Simulation summary

amorphous InGaZnO$_4$ cooled from the melt at 270 K/ps, O atom (bonded to 3 In and 1 Zn at 1.95 to 2.24 Å), pristine, quenched model 3 by LAK on r2SCAN geometries (remark: such values missed their lab check; a learned potential made the glass) => quadrupole coupling C_Q of ¹⁷O 1.63 MHz